## Zr5Si3N in P-31m, point defect Vac_Zr^0 (17-fold site), 54-site supercell
HISS results
density of states N(E) averaged over approximately EF ± 0.4 eV: 0.321 states/eV per atom